Computed values

- rhombohedral CsIF6 (space group R-3, no. 148): GGA-PBEsol ΔH_f -2.04 eV atom⁻¹